Simulation summary

Li3Nb3FeOs2Sn3 in Imm2 | MACE-MPA-0 (machine-learned potential) | V/N 15.3 Å³ per atom
Ag$_3$SbS$_2$Te$_2$ in C2 | PET-OMAD-S (machine-learned potential) | V/N 27.1 Å³ per atom